First-principles data

Q: What does DFT (r2SCAN) give for an O atom (bonded to 1 In and 2 Ga at 1.81 to 2.22 Å) in low-density amorphous InGaZnO4 (4.75 g/cm³) (defect-free, melt-quenched sample 2) (remark: such values missed their lab check; a learned potential made the glass)?
A: The ¹⁷O quadrupole coupling constant (C_Q) is 5.42 MHz and the EFG asymmetry parameter η is 0.56.